| Crystal | Symmetry | Case | Method | Remark | Result |
|---|---|---|---|---|---|
| indium aluminum nitride (InAl7N8) | #8 | palladium at an interstitial site, ordered alloy | hybrid DFT (HSE06) | a lower state may be missing; this method missed its lab check on levels | zero-phonon line energy E_ZPL for capture of an electron by the defect with charge +1 2.99 eV; structural relaxation energy after a defect of charge +1 captures an electron 0.88 eV; vertical emission energy for radiative electron capture by the +1 state 2.11 eV; full width at half maximum of the emission band at 300 K for electron capture at charge +1 0.61 eV |
| cubic lanthanum oxide | #206 | niobium dopant on a lanthanum site, Wyckoff position 24d, coordinated by 6 O at an average distance of 2.45 Å | hybrid DFT (HSE06) | a charge may not be stable | no-phonon line energy for hole trapping by the defect in charge state +1 3.95 eV; dFC (hole capture, initial charge state +1) 1.17 eV; mean phonon energy ħω for hole capture at q = +1 68 meV; lower limit of the Huang-Rhys parameter for hole capture at q = +1 17.2; classical barrier ΔEb for non-radiative hole capture in the +1 charge state 1.67 eV; luminescence band maximum for radiative capture of a hole by the defect with charge +1 2.79 eV |
| InAl3As4 | P-43m | interstitial Ti, an ordered alloy | hybrid DFT (HSE06) | a lower state may be missing; this method missed its lab check on levels | zero-phonon line energy E_ZPL for capture of an electron by the defect with charge +2 1.37 eV; structural relaxation energy after a defect of charge +2 captures an electron 0.15 eV; mean phonon energy Eph for capture of an electron by the +2 charge state 32 meV; Huang–Rhys factor S (lower bound, electron capture, q = +2) 4.9; classical barrier for electron capture by multiphonon emission at a center of charge +2 2.37 eV; vertical emission energy for radiative electron capture by the +2 state 1.21 eV |
| InAlP2 | P-4m2 | Cr on Al's site | hybrid DFT (HSE06) | this method missed its lab check on levels | zero-phonon line energy E_ZPL for capture of an electron by the defect with charge 0 1.39 eV; structural relaxation energy after a defect of charge 0 captures an electron 0.23 eV; mean phonon energy Eph for capture of an electron by the 0 charge state 37 meV; Huang–Rhys factor S (lower bound, electron capture, q = 0) 6.3; classical barrier for electron capture by multiphonon emission at a center of charge 0 1.47 eV; vertical emission energy for radiative electron capture by the 0 state 1.16 eV |
| ferroelectric lithium niobate | - | rhenium dopant on a lithium site | hybrid DFT (HSE06) | a charge may not be stable | no-phonon line energy for hole trapping by the defect in charge state +3 2.60 eV; dFC (hole capture, initial charge state +3) 1.21 eV; mean phonon energy ħω for hole capture at q = +3 73 meV; lower limit of the Huang-Rhys parameter for hole capture at q = +3 16.7; classical barrier ΔEb for non-radiative hole capture in the +3 charge state 0.40 eV; luminescence band maximum for radiative capture of a hole by the defect with charge +3 1.39 eV |
| MgZnO2 | Pmc21 | Ce on Mg's site, an ordered alloy | hybrid DFT (HSE06) | not checked against measurements | zero-phonon line energy E_ZPL for capture of an electron by the defect with charge +2 2.04 eV; structural relaxation energy after a defect of charge +2 captures an electron 1.13 eV; mean phonon energy Eph for capture of an electron by the +2 charge state 76 meV; Huang–Rhys factor S (lower bound, electron capture, q = +2) 14.8; classical barrier for electron capture by multiphonon emission at a center of charge +2 0.18 eV; vertical emission energy for radiative electron capture by the +2 state 0.91 eV |
| gallium aluminum antimonide (GaAlSb2) | #115 | titanium at an interstitial site, ordered alloy | DD-RSH-CAM | a lower state may be missing; this method missed its lab check on levels | zero-phonon line energy E_ZPL for capture of an electron by the defect with charge +2 0.75 eV; structural relaxation energy after a defect of charge +2 captures an electron 0.07 eV; vertical emission energy for radiative electron capture by the +2 state 0.68 eV; full width at half maximum of the emission band at 300 K for electron capture at charge +2 0.14 eV |
| Ge4SSe3 | #2 | tantalum dopant on a germanium site, ordered alloy, host site 2i (neighbors: 1 × S, 2 × Se, ⟨d⟩ = 2.53 Å) | r2SCAN+rVV10 with HSE06 band edges | - | zero-phonon line energy E_ZPL for capture of an electron by the defect with charge +1 0.80 eV |
| Al4AsSb3 | #215 | iridium dopant on an aluminum site, ordered alloy | hybrid DFT (HSE06) | a lower state may be missing | zero-phonon line energy E_ZPL for capture of an electron by the defect with charge +1 1.06 eV; structural relaxation energy after a defect of charge +1 captures an electron 0.12 eV; mean phonon energy Eph for capture of an electron by the +1 charge state 25 meV; Huang–Rhys factor S (lower bound, electron capture, q = +1) 4.9; classical barrier for electron capture by multiphonon emission at a center of charge +1 1.76 eV; vertical emission energy for radiative electron capture by the +1 state 0.94 eV |
| γ-indium monoselenide | - | chromium at an interstitial site | r2SCAN+rVV10 with HSE06 band edges | a lower state may be missing; a charge may not be stable | zero-phonon line energy E_ZPL for capture of an electron by the defect with charge +2 0.93 eV; structural relaxation energy after a defect of charge +2 captures an electron 0.13 eV; mean phonon energy Eph for capture of an electron by the +2 charge state 18 meV; Huang–Rhys factor S (lower bound, electron capture, q = +2) 7.2; classical barrier for electron capture by multiphonon emission at a center of charge +2 1.26 eV; full width at half maximum of the emission band at 300 K for electron capture at charge +2 0.19 eV |
| Si2CN4 | Aea2 | Mo on Si's site | r2SCAN with HSE06 band edges | - | zero-phonon line energy E_ZPL for capture of an electron by the defect with charge +1 3.57 eV; structural relaxation energy after a defect of charge +1 captures an electron 0.70 eV; mean phonon energy Eph for capture of an electron by the +1 charge state 114 meV; classical barrier for electron capture by multiphonon emission at a center of charge +1 2.95 eV; full width at half maximum of the emission band at 300 K for electron capture at charge +1 0.67 eV |
| zinc-blende ZnS | F-43m | Au on Zn's site | DD-RSH-CAM | this method missed its lab check on levels | zero-phonon line energy E_ZPL for capture of an electron by the defect with charge 0 2.69 eV; structural relaxation energy after a defect of charge 0 captures an electron 0.32 eV; mean phonon energy Eph for capture of an electron by the 0 charge state 33 meV; classical barrier for electron capture by multiphonon emission at a center of charge 0 4.33 eV; vertical emission energy for radiative electron capture by the 0 state 2.37 eV; full width at half maximum of the emission band at 300 K for electron capture at charge 0 0.32 eV |